Simulation summary

amorphous InGaZnO4, O atom (bonded to 1 In, 1 Ga and 2 Zn; 3.03 Å from the defect) at an O vacancy (charge 0; the missing O was bonded to 1 In, 1 Ga and 1 Zn; nearest metals In at 1.6 Å, Ga at 1.6 Å, Zn at 2.7 Å, Zn at 3.1 Å and Ga at 3.4 Å) / LAK on r2SCAN geometries (remark: such values missed their lab check; a learned potential made the glass) / nuclear quadrupole coupling constant C_Q of ¹⁷O: 1.90 MHz